Calculations on Hf3NiRh2 (#123) with optB86b-vdW yield a heat of formation of -0.7 eV atom⁻¹.

With MACE-MPA-0 (machine-learned potential), we obtain for Ti2ScN (R-3m) (on the lattice of Ti2GaN) a bulk modulus B0 of 224 GPa.

With PBEsol, we obtain for ReFe2Al (#216) a calculated Eg of 0.0 eV.

With PET-OMat-S (machine-learned potential), we obtain for VCoGe (P63mc) (remark: without LO-TO splitting) a top zone-centre optical mode of 286 cm^-1.

Calculations on Zr2MnIr2CoAl2 (#115) with MACE-MPA-0 (machine-learned potential) yield an isotropic shear modulus μ (Hill approximation) of 66.12 GPa, an E_Hill of 175.7 GPa, a C11 of 279.5 GPa, a C12 of 86.51 GPa, a C13 of 148.4 GPa and a C33 of 209.4 GPa.

With BEEF-vdW, we obtain for AuCu2Li (#119) (constrained to the AuCu2Mg lattice) an electronic density of states near the Fermi level (within about 0.2 eV) of 0.308 states/eV per atom and a Fermi-surface average of vF of 9.140 10⁵ m/s.

Calculations on Ga4AlB3As8 (#25) with TASK yield a me* of 0.23 m0.

With rVV10, we obtain for C4H6I2N2Zn (Cmcm) (at 2 GPa) a calculated minimum vertical band gap of 3.441 eV.